| crystal | symmetry | method | remark | frequency of the lowest Γ-point optical mode (negative values denote imaginary frequencies) [cm^-1] |
|---|---|---|---|---|
| PtAu8 | I4/mmm | PBEsol | - | 73.38 |
| Au4CuGa | Cmmm | PBEsol | - | 62.60 |
| Ta6PdAu | P4/mmm | PET-OMAD-S (machine-learned potential) | - | 29.00 |
| HgZn4SSe4 | R3m | Stillinger-Weber (force field) | - | 36.41 |
| La2Ag2ZnCd | P-3m1 | PBEsol | - | 41.82 |
| Mn2NiZnC | P4/mmm | PET-OMat-S (machine-learned potential) | - | 135.7 |
| Pt10PbSi | Pmmm | PBEsol | - | 38.86 |
| BaMg2La | Fm-3m | SevenNet-0 (machine-learned potential) | - | 72.77 |
| TlUF6 | R-3 | HSE06 | doubtful | 25.30 |
| Co5Ag3 | Pmm2 | PET-OMat-S (machine-learned potential) | - | 49.97 |
| Sr2ZrTiO6 | C2/m | SevenNet-0 (machine-learned potential) | - | 52.56 |
| VTaCS2 | P3m1 | HSE06+D3(BJ) | - | 156.1 |
| K2CdSnCl6 | R3 | PBEsol | - | 50.26 |
| Pb2GeTe4 | P21/m | PBEsol | - | -50.77 |
| K4Zn4As2BiSb | I4mm | PBEsol | - | 47.87 |
| Ag2HgSnS2Te2 | Fmm2 | PET-MAD-S 1.6 (machine-learned potential) | - | 20.03 |
| Fe4Pt3Ni | Pmmm | EAM (force field) | - | 87.82 |
| TiAgZn6 | P4/mmm | PET-MAD-S 1.6 (machine-learned potential) | - | 93.91 |
| magnesium thiogallate | R3m | SevenNet-0 (machine-learned potential) | - | 43.17 |
| CaLiBi | P63/mmc | rev-vdW-DF2 | - | -71.69 |
| MgTaCo6 | P4/mmm | r2SCAN | - | 124.5 |
| CaRh3Ga2 | P6/mmm | HSE06 | - | 45.52 |
| LiInGeS4 | I-4 | PBEsol+D3 | - | 87.62 |
| AlPbSb | P-3m1 | MACE-MPA-0 (machine-learned potential) | doubtful: it relaxed to a cell whose proportions differ from the given one's by over 8% | 22.30 |